Simulation summary

- manganese copper nitride (P-4m2): HSE06 total magnetic moment per atom 0.0 μ_B/atom